compound; case; functional; remark; solution energy at the lowest site (from the free gas, negative if bound, median over 5 cells) [eV]
BPSG with an atomic ratio B:P:Si = 3:2:14 (modeled as Si28B6P4O75); one triplet O2 molecule; r2SCAN on r2SCAN+rVV10 geometries; "not checked against measurements; the glass is a bond-switching model; the search can miss sites where the gas takes an electron or reacts"; -0.08